First-principles data

TiVS3(010) slab in P21/m, monoclinic, 9.7 Å film / r²SCAN / E_surf: 0.8 J/m^2
La3B2N4(100) slab in Immm, orthorhombic, 5.4 Å film / r²SCAN+SOC (remark: doubtful: the cells may differ in a second way, such as a distortion that only some of them made, so their differences needn't come from the stated change) / E_surf: 1.4 J/m^2
B3PAsSb(010) slab in Cm, monoclinic, 3.4 Å film / PBEsol+D3(BJ) (remark: doubtful: it includes the strain energy of another functional's geometry) / E_surf: 1.6 J/m^2
ZrPt6Zn5(010) slab in Cmmm, orthorhombic, 6.0 Å film / PET-OMAD-S (machine-learned potential) / E_surf: 1.6 J/m^2
Sr3Mg2 in P4/mmm, (110) surface, 11.8 Å film / PET-OMAD-S (machine-learned potential) / E_surf: 0.4 J/m^2
Ca5Zn4Ge(110) slab in P4/mmm, tetragonal, 5.1 Å film / HSEsol (remark: doubtful: it includes the strain energy of another functional's geometry) / E_surf: 0.7 J/m^2
W7Ag(100) slab in Cmmm, orthorhombic, 6.3 Å film / r²SCAN / E_surf: 3.5 J/m^2
Cd6Se5Te in P31m, (10-10) surface, 13.1 Å film / N12 (remark: doubtful: it includes the strain energy of another functional's geometry) / E_surf: 0.2 J/m^2
NiFe2Se4(001) slab in C2/m, monoclinic, 10.4 Å film / PBEsol / E_surf: 1.3 J/m^2
Ta5W(010) slab in Cmmm, orthorhombic, 20.8 Å film / LDA (remark: doubtful: it includes the strain energy of another functional's geometry) / E_surf: 2.7 J/m^2
Ti5In2Bi(100) slab in I4/mmm, tetragonal, 4.2 Å film / PET-OMat-S (machine-learned potential) / E_surf: 1.1 J/m^2
Ru2CoCuAl2(110) slab in P4/mmm, tetragonal, 6.1 Å film / PBEsol / E_surf: 2.4 J/m^2
Ti2Ga(001) slab in Cmcm, orthorhombic, 9.1 Å film / HSE06 (remark: doubtful: it includes the strain energy of another functional's geometry) / E_surf: 2.1 J/m^2
SnPtO4 in I41md, (110) surface, 9.3 Å film / LDA (remark: doubtful: it includes the strain energy of another functional's geometry) / E_surf: 1.9 J/m^2
Ba3SnN(11-20) slab in P63/mmc, hexagonal, 11.3 Å film / rev-vdW-DF2 (remark: doubtful: it includes the strain energy of another functional's geometry) / E_surf: 0.6 J/m^2
MgZn3O4(100) slab in Cmcm, orthorhombic, 7.8 Å film / PBEsol / E_surf: 2.8 J/m^2
SmAu2Si2 in I4/mmm, (100) surface, 6.4 Å film / PET-OMat-S (machine-learned potential) / E_surf: 1.1 J/m^2
In2AlSb3(010) slab in Cm, monoclinic, 8.6 Å film / PBEsol / E_surf: 0.5 J/m^2
Mg3La4Y in P4/mmm, (110) surface, 10.9 Å film / HSE06 (remark: doubtful: it includes the strain energy of another functional's geometry) / E_surf: 0.8 J/m^2
Cu5In(100) slab in Cmmm, orthorhombic, 5.7 Å film / HSE06 (remark: doubtful: it includes the strain energy of another functional's geometry) / E_surf: 1.2 J/m^2
Sr2PdCuAs2 in P-6m2, (11-20) surface, 8.4 Å film / PBEsol / E_surf: 1.0 J/m^2
Mg3PtGa3Ge2(10-10) slab in P-62m, hexagonal, 5.8 Å film / r²SCAN+D3(BJ) / E_surf: 1.1 J/m^2
Mo4Cr(110) slab in I4/m, tetragonal, 9.7 Å film / r²SCAN+rVV10 / E_surf: 3.7 J/m^2
AuAg2In(100) slab in I4/mmm, tetragonal, 4.1 Å film / r²SCAN / E_surf: 0.8 J/m^2